First-principles data

compound & case & theory & remark & ⁷¹Ga quadrupole coupling constant (C_Q) [MHz] & η (EFG) \\
\hline
a-InGaZnO$_{4}$ & Ga atom (neighbours O at 1.83, 1.84 and 1.86 Å; H at 1.59 Å; nearest metal Zn at 2.91 Å; 1.59 Å from the defect) at an O vacancy holding one H (charge -1; as H on metal; the missing O was bonded to 1 In, 1 Ga and 1 Zn; nearest metals Ga at 1.8 Å, Zn at 2.1 Å, In at 2.6 Å, Zn at 2.7 Å and Zn at 3.3 Å) & HSE06 on r2SCAN geometries & such values missed their lab check; a learned potential made the glass; it may ionize in a larger cell; metals trap two of the electrons, and in HSE06 such forms are almost never as stable as charge +1; includes a lasting rearrangement of the glass & -12.6 & 0.73 \\